Calculated properties

According to DD-PBE0 on HSE06 geometries, La on the Hf site complexed with Si on the Hf site in ZrHfO₄ (space group Pc, No. 7) (polar orthorhombic phase, Hf and Zr in alternate (001) planes, charge 0, spin 1/2, about C1 symmetry, nucleus: O with 1 O at 2.09 Å, 1 Hf at 2.14 Å and 2 Zr at 2.17 to 2.26 Å, with the most spin) (remark: a lower, rearranged state exists) has a ¹⁷O A_iso of -69.3 MHz, an electron–nuclear dipolar coupling constant T for ¹⁷O (A∥ = A_iso + 2T) of -98.0 MHz, a ¹⁷O CQ of -10.0 MHz and a ∫(ρ↑ − ρ↓) dV over the atom's Voronoi cell of 0.616 electrons.
At the DD-PBE0 on HSE06 geometries level, Ge on the Si site complexed with a Cu interstitial defect in low quartz (SiO₂) (charge 0, spin 1/2, about C1 symmetry, nucleus: O with 1 Si at 1.61 Å, 1 Cu at 1.93 Å and 1 Ge at 2.09 Å, 1.93 Å from the atom with the most spin) (remark: this charge is never the stable one) shows a ¹⁷O A_iso of -191 MHz, an electron–nuclear dipolar coupling constant T for ¹⁷O (A∥ = A_iso + 2T) of -31.6 MHz, a ¹⁷O CQ of -3.16 MHz and a ∫(ρ↑ − ρ↓) dV over the atom's Voronoi cell of 0.191 electrons.
According to DD-PBE0 on HSE06 geometries, vanadium on the Hf site in monoclinic HfO₂ (charge 0, spin 1/2, about C1 symmetry, nucleus: O with 1 V at 1.95 Å and 2 Hf at 2.05 to 2.06 Å, 1.95 Å from the atom with the most spin) has a ¹⁷O A_iso of 3.05 MHz, an electron–nuclear dipolar coupling constant T for ¹⁷O (A∥ = A_iso + 2T) of -3.40 MHz, a ¹⁷O CQ of -2.55 MHz and a ∫(ρ↑ − ρ↓) dV over the atom's Voronoi cell of 0.000 electrons.
According to PBEsol on HSE06 geometries, F on the O site complexed with N on the O site in C-type Y₂O₃ (charge +1, spin 1/2, about C1 symmetry, nucleus: O with 4 Y at 2.26 to 2.30 Å, 2.95 Å from the atom with the most spin) has a ¹⁷O A_iso of -3.34 MHz, an electron–nuclear dipolar coupling constant T for ¹⁷O (A∥ = A_iso + 2T) of -5.60 MHz, a ¹⁷O CQ of -0.51 MHz and a ∫(ρ↑ − ρ↓) dV over the atom's Voronoi cell of 0.035 electrons.
At the DFT-HSE06 level, Y on the Zr site complexed with Y on the Zr site in monoclinic ZrO₂ (charge -1, spin 1/2, about C1 symmetry, nucleus: O with 2 Zr at 2.02 to 2.05 Å and 1 Y at 2.28 Å, 2.81 Å from the atom with the most spin) (remark: this charge is never the stable one) shows a ¹⁷O A_iso of -2.32 MHz, an electron–nuclear dipolar coupling constant T for ¹⁷O (A∥ = A_iso + 2T) of -3.57 MHz, a ¹⁷O CQ of 1.09 MHz, an electric field gradient asymmetry parameter of 0.31, a ∫(ρ↑ − ρ↓) dV over the atom's Voronoi cell of 0.018 electrons and a PAW-sphere p spin population of the atom of 0.017 electrons.
At the DD-PBE0 on HSE06 geometries level, Mn on the Ti site in tetragonal TiSrO₃ (space group I4/mcm, No. 140) (charge -2, spin 5/2, about Ci symmetry, nucleus: O with 1 Ti at 1.81 Å, 1 Mn at 2.08 Å and 4 Sr at 2.66 to 2.85 Å, 2.08 Å from the atom with the most spin, mean of 6 alike) (remark: some of the distortion may be the host's own) shows a ¹⁷O A_iso of -9.94 MHz, an electron–nuclear dipolar coupling constant T for ¹⁷O (A∥ = A_iso + 2T) of -1.00 MHz and a ∫(ρ↑ − ρ↓) dV over the atom's Voronoi cell of 0.045 electrons.
At the PBEsol on HSE06 geometries level, B on the Si site complexed with F on the O site in sinoite (Si₂N₂O) (charge -1, spin 1/2, about C1 symmetry, nucleus: O with 2 Si at 1.61 to 1.63 Å, 4.08 Å from the atom with the most spin) (remark: this charge is never the stable one) shows a ¹⁷O A_iso of -15.3 MHz, an electron–nuclear dipolar coupling constant T for ¹⁷O (A∥ = A_iso + 2T) of -0.67 MHz, a ¹⁷O CQ of -5.04 MHz and a ∫(ρ↑ − ρ↓) dV over the atom's Voronoi cell of 0.007 electrons.
At the PBEsol on HSE06 geometries level, C on the Al site complexed with Zn on the Al site in corundum (Al₂O₃) (charge +3, spin 3/2, about C3 symmetry, nucleus: O with 3 Al at 1.86 to 1.94 Å, with the most spin, mean of 3 alike) (remark: a state with opposed spins is lower; the ground state is unsure) shows a ¹⁷O A_iso of -8.16 MHz, an electron–nuclear dipolar coupling constant T for ¹⁷O (A∥ = A_iso + 2T) of -31.1 MHz, a ¹⁷O CQ of -9.31 MHz and a ∫(ρ↑ − ρ↓) dV over the atom's Voronoi cell of 0.608 electrons.
At the DFT-HSE06 level, Fe on the Ge site in rutile GeO₂ (charge +1, spin 3/2, about D2h symmetry, nucleus: O with 1 Fe at 1.84 Å and 2 Ge at 1.90 to 1.97 Å, 1.84 Å from the atom with the most spin, mean of 4 alike) shows a ¹⁷O A_iso of -5.59 MHz, an electron–nuclear dipolar coupling constant T for ¹⁷O (A∥ = A_iso + 2T) of -6.11 MHz, a ¹⁷O CQ of 7.81 MHz, an electric field gradient asymmetry parameter of 0.52, a ∫(ρ↑ − ρ↓) dV over the atom's Voronoi cell of 0.036 electrons and a l = 0 projected spin population in the atom's PAW sphere of 0.002 electrons.
At the r2SCAN on HSE06 geometries level, a Si-on-Hf antisite defect complexed with Ti on the Hf site in hafnon (HfSiO₄) (charge -1, spin 1/2, about Cs symmetry, nucleus: O with 2 Si at 1.64 to 1.69 Å, 2.84 Å from the atom with the most spin) (remark: in a test radical the isotropic part was over 25% off the all-electron value) shows a ¹⁷O A_iso of -12.3 MHz and an electron–nuclear dipolar coupling constant T for ¹⁷O (A∥ = A_iso + 2T) of -2.96 MHz.
At the DD-PBE0 on HSE06 geometries level, Be on Si's site next to interstitial O in 4H-SiC (space group P63mc) (4H polytype, charge -1, spin 1/2, on the quasi-cubic site of Si, about Cs symmetry, nucleus: O with 1 C at 1.36 Å, 1 Si at 1.67 Å and 1 Be at 1.78 Å, part of the defect, 1.36 Å from the atom with the most spin) shows a ¹⁷O A_iso of -12.2 MHz, an electron–nuclear dipolar coupling constant T for ¹⁷O (A∥ = A_iso + 2T) of -16.5 MHz, a ¹⁷O CQ of 8.28 MHz and a ∫(ρ↑ − ρ↓) dV over the atom's Voronoi cell of 0.085 electrons.
According to DD-PBE0 on HSE06 geometries, Zr on the La site complexed with an O monovacancy in A-type La₂O₃ (charge 0, spin 1/2, on the O site with 4 La at a mean 2.39 Å, about Cs symmetry, nucleus: O with 1 Zr at 2.06 Å and 3 La at 2.37 to 2.46 Å, 2.06 Å from the atom with the most spin, mean of 2 alike) (remark: this charge is never the stable one) has a ¹⁷O A_iso of -1.74 MHz, an electron–nuclear dipolar coupling constant T for ¹⁷O (A∥ = A_iso + 2T) of -4.08 MHz and a ∫(ρ↑ − ρ↓) dV over the atom's Voronoi cell of 0.054 electrons.
According to PBEsol on HSE06 geometries, N on the O site complexed with a Mg monovacancy in rock-salt MgO (charge +1, spin 1, about Cs symmetry, nucleus: O with 5 Mg at 2.00 to 2.07 Å, 2.97 Å from the atom with the most spin) has a ¹⁷O A_iso of -2.00 MHz, an electron–nuclear dipolar coupling constant T for ¹⁷O (A∥ = A_iso + 2T) of -1.96 MHz, a ¹⁷O CQ of 0.89 MHz and a ∫(ρ↑ − ρ↓) dV over the atom's Voronoi cell of 0.021 electrons.
According to PBEsol on HSE06 geometries, Ru on the Sn site in rutile SnO₂ (space group P4₂/mnm, No. 136) (charge 0, spin 1, about D2h symmetry, nucleus: O with 3 Sn at 2.05 to 2.06 Å, 3.81 Å from the atom with the most spin, mean of 4 alike) has a ¹⁷O A_iso of 1.19 MHz, an electron–nuclear dipolar coupling constant T for ¹⁷O (A∥ = A_iso + 2T) of -0.40 MHz, a ¹⁷O CQ of 6.44 MHz and a ∫(ρ↑ − ρ↓) dV over the atom's Voronoi cell of 0.004 electrons.
At the DFT-HSE06 level, Ni on the Ti site in rutile TiO₂ (charge -2, spin 1, about D2h symmetry, nucleus: O with 2 Ti at 1.86 to 1.87 Å and 1 Ni at 2.05 Å, 2.05 Å from the atom with the most spin, mean of 4 alike) shows a ¹⁷O A_iso of -19.0 MHz, an electron–nuclear dipolar coupling constant T for ¹⁷O (A∥ = A_iso + 2T) of -3.75 MHz, a ¹⁷O CQ of 1.66 MHz, an electric field gradient asymmetry parameter of 0.79, a ∫(ρ↑ − ρ↓) dV over the atom's Voronoi cell of 0.035 electrons and a l = 0 projected spin population in the atom's PAW sphere of 0.004 electrons.